{"compound": "nitrided SiO2 on the (11-20) face of 4H-SiC", "system": "mean line of the regular Si atoms inside the amorphous SiO2 in a stack", "method": "PBEsol ΔSCF on HSE06 geometries", "remark": "one small model of the interface; includes this model's interface dipole", "BE(Si 2p) from the valence-band edge E_V of 4H-SiC after calibration against a single measured line [eV]": 102.45}
{"compound": "Si0.75Ge0.25(110)/SiO2 heterostructure with the Si0.75Ge0.25 epitaxially strained to Si", "system": "mean line of the regular Si atoms inside the Si0.75Ge0.25 in a stack", "method": "r2SCAN ΔSCF on HSE06 geometries", "remark": "one small model of the interface", "E_B(Si 2p) vs. Si0.75Ge0.25 VBM, calibrated on one measured line [eV]": 99.53}